DFT results

compound & space group & functional & optical reflectivity R at 450 nm [%] & optical reflectivity R at 550 nm [%] & optical reflectivity R at 633 nm [%] & optical reflectivity R at 650 nm [%] \\
\hline
La2NiAl & R3m & r²SCAN & 59 & 58 & 58 & 58 \\
Ba2MgPt4Sb3 & P-4m2 & r²SCAN & 38 & 52 & 51 & 51 \\
PtSc6Se5 & C2/m & r²SCAN & 25 & 32 & 37 & 39 \\
HfRu6P4 & P-6m2 & r²SCAN & 55 & 51 & 53 & 53 \\
MgAg3 & P63/mmc & r²SCAN & 89 & 91 & 93 & 93 \\
ZrPdSi & Pnma & r²SCAN & 48 & 49 & 56 & 57 \\
CaIrCuGe2 & I-4m2 & r²SCAN & 33 & 32 & 59 & 61 \\
ordered CaHf0.5Ti0.5P2 & P2/m & r²SCAN & 31 & 33 & 44 & 45 \\
LaPt3Au9 & C2/m & r²SCAN & 54 & 55 & 57 & 57 \\
Sr2Ir4InGa3 & P-4m2 & r²SCAN & 55 & 60 & 60 & 60 \\
VW2Mo & Fm-3m & r²SCAN & 54 & 56 & 57 & 57 \\
ordered Cu3Ga0.25Al0.75 & P4/mmm & r²SCAN & 52 & 47 & 76 & 82 \\
Sr2Ga2Al & C2/m & r²SCAN & 43 & 47 & 50 & 51 \\
Sc6CuGa5 & Cmmm & r²SCAN & 51 & 55 & 57 & 57 \\
BaMg2Si2 & P4/nmm & r²SCAN & 50 & 45 & 43 & 42 \\
Pd6CuAl5 & Immm & r²SCAN & 31 & 57 & 76 & 80 \\